{"compound": "Ba2La2O9Si2", "space_group": "P21/c", "method": "r²SCAN", "theoretical band gap Eg [eV]": 5.05}